DFT results

| compound | system | theory | remark | momentum-transfer cross section at 100 eV [Å²] | momentum-transfer cross section at 300 eV [Å²] | momentum-transfer cross section at 1000 eV [Å²] | momentum-transfer cross section at 3000 eV [Å²] |
|---|---|---|---|---|---|---|---|
| F–Ca pair (neutral atoms, isolated) | lowest electronic state found, classical scattering by the repulsive part of the potential, by centre-of-mass energy | scalar-relativistic r2SCAN | not checked against measurements | 2.21 | 1.28 | 0.606 | 0.243 |